orthorhombic Y3KS5 in No. 63 / the study of doping limits (r2SCAN+rVV10, against HSE06's band edges) / p-type doping limit relative to the valence band maximum 0.83 eV / upper limit of the Fermi level under n-type doping, measured down from the CBM -1.02 eV
CdZn7Se8 in F-43m, (110) surface / r2SCAN / r2SCAN molecular adsorption energy of H2 -0.05 eV
Ru3Ge in P4/mmm / r2SCAN / computed VBM–CBM gap 0.0 eV
La16CuNi7O32 in P-1 / r2SCAN+U / ρ 6.97 g cm⁻³ / ΔE vs. competing phases 14 meV/atom
tetragonal Ba4Sb2Te in No. 122, (001) slab / r2SCAN+rVV10 (remark: may be polar) / surface energy per unit area 0.7 J/m²
orthorhombic ThGaO in No. 63 / PBEsol / modulus of rigidity 55 GPa / modulus of elasticity in tension 142 GPa
KGeSi2As3 in C2/m / r2SCAN+rVV10 / ρ 3.61 g cm⁻³ / atomization energy per atom 3.67 eV per atom
orthorhombic SnGa2ZnN4 in No. 31 / r2SCAN+rVV10 / atomic volume 12 Å^3/atom
B20 FeGe in P213, (100) surface / r2SCAN / surface energy per unit area 1.3 J/m²
monoclinic Ba24B8O24P7F in No. 8 / r2SCAN / total magnetic moment per atom 0.0 μB/atom
orthorhombic ScAgCl4 in No. 65 / r2SCAN / atomic volume 25 Å^3/atom
Y6HfN6F2 in R-3m / r2SCAN+rVV10 / atomic volume 14 Å^3/atom
GaAlO3 in Pna21 / r2SCAN (remark: without LO-TO splitting) / highest Γ-point phonon frequency 858 cm⁻¹
Si2O3Cl2 in R-3 / HSE06 / computed VBM–CBM gap 7.3 eV
orthorhombic NbSc2MgN4 in No. 65, (201) slab / r2SCAN / work function φ 2.5 eV
monoclinic NbCuF8 in No. 13 / r2SCAN+rVV10 / atomic volume 13 Å^3/atom